DFT results

The point defect Vac<sub>Rb</sub><sup>0</sup> (7-fold site) in Rb<sub>2</sub>TeSe<sub>2</sub> (space group #9) (supercell size: 30 atoms) was studied in r²SCAN, where its avg. 1NN radial relaxation around the defect (+ outward, − inward) equals 0.081 Å and its maximum change in position of a host atom equals 0.293 Å.
Within HISS, a (11-20) film of MgHgI2 (about 8 Å thick (on the ordered crystal's own axes), with Br for the outermost I) is found to have a calculated energy gap of 2.52 eV.
Within PBEsol, Ru substituting for V in V2GaC (space group P63/mmc) (1 in 16) is found to have an average DOS within approximately ±0.4 eV of the Fermi level of 0.581 states/eV per atom.
Within PET-OMAD-S (machine-learned potential), chalcopyrite copper gallium ditelluride is found to have a formation energy per atom of -0.22 eV/atom. When it is measured, the formation enthalpy is -168.2 kJ/mol.
A neutral Sc vacancy in Sc2AsTe (space group P63/mmc) (32-atom cell, from the pure elements) was studied in HSE06 (remark: doubtful: it includes the strain energy of another functional's geometry), where its E<sub>form</sub> equals 2.37 eV.
Within LDA, a two-dimensional crystal of Zr<sub>4</sub>S<sub>5</sub>SeTe<sub>2</sub> (space group #6) (1L) (remark: doubtful) is found to have a workfunction of 5.35 eV.
Within PBEsol, a (100) film of BaZnAl3 (about 13 Å thick, with Ga for the outermost Zn) is found to have a workfunction of 3.49 eV.
The (101) surface of Ru4FeIr4 (space group I4/mmm) (10.2 Å film) was studied in PBEsol, where its net magnetic moment μ equals 0.25 Bohr magnetons per atom.